Calculations on the (100) surface of Pd4Au2Cu5 (C2/m) (12.8 Å film) with r²SCAN (remark: doubtful) yield a density of states within about 0.2 eV of the Fermi level of 0.356 states/eV per atom. With HSE06+D3(BJ), we obtain for a sheet of SbSe2 (P-3m1) (2 layers) a density of states within about 0.2 eV of the Fermi level of 0.453 states/eV per atom.